{"compound": "monoclinic W₂ZnBa₃O₉", "space_group": "C2, no. 5", "method": "r²SCAN+U", "Curie-Weiss temperature θCW [K]": 13}